MnAu$_{5}$ [P-3m1, trigonal] by r²SCAN -> formation energy per atom -0.07 eV atom⁻¹
PtAgC [P-3, trigonal] by r²SCAN -> formation energy per atom -0.01 eV atom⁻¹